Computed values

Compound & System & Functional & Remark & Result \\
\hline
clean Mo(110) & MoCl5 adsorbed on a full inhibitor layer of acetic acid (bound by AcOH → C2H3O* + O* + ½ H2; 3.9 per nm²), less one molecule per cell,, 10 Pa gas pressure, 1.54 nm² cell & transition-state theory on rev-vdW-DF2//r2SCAN+rVV10 & not checked against measurements; with estimated vibrations & log10 θeq of the intact molecule at 400 °C, neglecting reactions 0.0 \\
a-In–Ga–Zn–O with cation ratio In:Ga:Zn = 5:1:3 & O atom (neighbours Ga at 1.84 Å (which has 4 O), In at 2.19 Å (6 O), In at 2.28 Å (6 O), Zn at 2.35 Å (5 O); 2.68 Å from the defect) at an O vacancy (charge +2; the missing O was bonded to 2 In and 1 Zn; nearest metals Zn at 2.2 Å, In at 2.3 Å, In at 2.7 Å, Zn at 3.2 Å and In at 3.3 Å) & r2SCAN with a full core hole & such values missed their lab check; a learned potential made the glass & defect-induced shift of the same atom's O K-edge onset -0.10 eV; defect-induced shift of the same atom's O K-edge absorption centroid -0.15 eV \\
gaseous GaH3(CO) & name: carbonyltrihydridogallium & ωB97M-V without VV10//ωB97X-D3(BJ) & - & electric dipole moment 1.82 D \\
Ru(0001), with a quarter layer of O in hcp hollows (2×2) & N atom (bonded to 2 C and Si) of intact adsorbed SiMe3(NMe2), coverage 0.99 per nm² & r2SCAN ΔSCF on r2SCAN+rVV10 geometries & not checked against measurements & N 1s core-electron binding energy shift (ΔCEBE) from N with 2 C and one Si as bonded neighbours in an isolated DMATMS molecule, adsorbate-free work function added -0.16 eV; initial-state shift ΔE_init(N 1s) relative to N bonded to 2 C and Si in a free SiMe3(NMe2) molecule, corrected by adding the work function of the slab without adsorbate 2.20 eV; N 1s binding energy shift due to final-state screening (reference: nitrogen attached to 2 C and one Si in an isolated SiMe3(NMe2) molecule, after addition of the work function of the surface without adsorbate) -2.36 eV \\